DFT results

- α-PbO2-type TiO2 with 1 Mg substituted for Ti and 1 O vacancy per 16 formula units, lowest-energy configuration found, zero stress: HSE06 on r2SCAN+rVV10 geometries (remark: the same calculation in r2SCAN+rVV10 missed its lab check; these methods wrongly put other TiO2 phases below rutile; the α-PbO2-type cell's phonons weren't tested) energy relative to the rutile phase 21.9 meV per formula unit
- a-InGaO (In:Ga = 1:5), Ga atom (bonded to 5 O; 1.98 Å from the defect) at an O vacancy (charge +2; the missing O was bonded to 3 Ga; nearest metals Ga at 2.0 Å, Ga at 2.1 Å, Ga at 2.5 Å, In at 3.0 Å and Ga at 3.3 Å): HSE06 on r2SCAN geometries (remark: such values missed their lab check; a learned potential made the glass) quadrupole coupling C_Q of ⁷¹Ga -24.9 MHz
- reaction RhH(CO)4(g) → Rh(CO)4(g) + H(g): ωB97M-V//ωB97X-D3(BJ) (remark: not checked against measurements) bond dissociation energy at 0 K 2.90 eV
- ferroelectric orthorhombic HfO2, complex of a Hf vacancy defect and a W atom occupying a Hf lattice site, lowest-energy state along the hop path: GGA-PBEsol (remark: a rival form or path lies close; not checked against measurements) lowest principal value of the elastic dipole (positive if it expands the crystal) (charge -2, Fermi level at the valence band top) 1.5 eV, middle principal value of the elastic dipole (positive if it expands the crystal) (charge -2, Fermi level at the valence band top) 6.4 eV, highest principal value of the elastic dipole (positive if it expands the crystal) (charge -2, Fermi level at the valence band top) 9.8 eV
- interstitial H near the interface of Si3N4 on Si(001), 0.5 Å into the Si from interface 1, bonded to 1 N at charge +1, bonded to 1 Si at charge -1: HSE (remark: one site in one model; a metastable level; the H stays a proton, with its electrons on the stack's own atoms; its depth differs with its charge; this method missed its lab check; includes rebonding) mass-weighted displacement ΔQ between the charge states (0/-1) 9.0 amu^½ Å
- clean α-Al2O3(0001) surface, surface Al atom (bonded to 3 O, and to F of the adsorbate; 0.7 Å above the adsorbate-free surface's top heavy atom) beside reacted CF2 (split into CF (on Al and O) and F (on Al)), 0.73 nm⁻² coverage: r2SCAN ΔSCF on r2SCAN+rVV10 geometries (remark: its lab check passed, but had no case like this; other products may be lower) core-level Al 2p3/2 binding-energy shift (relative to the substrate's own line) 0.35 eV, initial-state part of the Al 2p3/2 shift (relative to the substrate's own line) -0.31 eV, final-state (screening) part of the Al 2p3/2 shift (relative to the substrate's own line) 0.66 eV
- second intermediate in the aqueous cleavage of the Si-Si bond of SiH-Si at a corner of a ten-atom cage cut from silicon and capped with H, as on a (111) face (a cluster model of silicon) by water, 3 further explicit waters, in pure water, associative path; at this point: with the bond broken and a new group on the center: B3LYP-D4/C-PCM Si-Si distance (bond to the leaving group) 4.190 Å, Si-O distance (new bond) 1.676 Å, angle between the new bond and the bond to the leaving group 42 degrees
- H at the coincidence interface of Mo(110) with N-terminated TiN(111), one solute atom per 0.98 nm², matched at 14:13 surface cells, rotated by 0.8°, TiN strained by 0.2% and -2.7%: RPBE (remark: not checked against measurements; an idealized interface, with no sites tried inside the TiN) segregation energy from an interstitial site in bulk Mo (negative if bound) (most stable site) -0.69 eV
- gas-phase reaction HfCp2Cl2 + Si(OH)(NH2)3 → Hf(OSi(NH2)3)Cp2Cl + HCl, second reactant: a molecular model of a silanol on nitride; surface modeled: silicon nitride: ωB97X-D3(BJ) Hf-Cl distance (reacting bond in the first reactant) 2.41 Å, Hf-Cl Mayer bond order (reacting bond in the first reactant) 1.03, Hirshfeld charge on the Hf in the first reactant 0.51 e, H-O distance (reacting bond in the second reactant) 0.96 Å, H-O Mayer bond order (reacting bond in the second reactant) 0.94
- FSG dielectric (SiOF) with [F] = 7 at.% (Si36F8O68), one HF molecule, at the bottleneck of one simulation cell, within a ring of 13 Si and 13 O, centered 2.34 Å from the nearest atom of the unperturbed glass, shortest contact H···O 1.80 Å: r2SCAN on r2SCAN+rVV10 geometries (remark: not checked against measurements; the glass is a bond-switching model) barrier to permeation (highest point of the easiest path through the glass, relative to the free gas) -0.11 eV, barrier to diffusion (highest point of the easiest path through the glass, relative to the lowest site) 0.23 eV
- beta-Si3N4 [P63/m], complex of an O interstitial defect and an O atom occupying a N lattice site, charge -3, on the N site with 3 Si at 1.73 to 1.74 Å, atom: O with 3 Si at 1.72 to 1.82 Å and 1 N at 2.18 Å, part of the defect: r²SCAN Bader charge of O (ground state) -1.67 e
- bare Co(0001), full inhibitor layer of acetylacetone (enol) (bound by Hacac → C5H7O2* + ½ H2), 1.47 nm² cell, 2.7 molecules per nm²: r2SCAN+rVV10 diameter of the widest opening once the most weakly held molecule is removed 4.4 Å, fraction of the surface covered by the molecules' van der Waals spheres 0.92, diameter of the widest opening 1.2 Å, mean height of the molecules' top atoms above the surface 4.0 Å